Computed values

Compound	Space group	Functional	Calculated lowest direct bandgap [eV]
tetragonal AsNbO4	I41/a	DFT (LDA)	2.061